Calculated properties

We ran r²SCAN+rVV10 on moganite (silica) in C2/c and found that its energy of formation is -3.05 eV per atom. Experimentally, SiO2 (α-quartz, P3121) has a formation enthalpy of -911 kJ/mol (298 K).

We ran r²SCAN+rVV10 on trigonal tellurium in P3_121 (no spin) and found that its energy of formation is 0.00 eV per atom. Experiment gives Te (amorphous) a formation enthalpy of 2.7 kcal/mol (298 K, amorphous precipitate).

When Hg4Zr11N10 in P-3m1 is calculated with r2SCAN meta-GGA, the energy of formation is -1.57 eV per atom.

When As1 Ge31 Mo1 Se24 Te7 in Cm is calculated with r²SCAN+rVV10, the energy of formation is -0.12 eV per atom.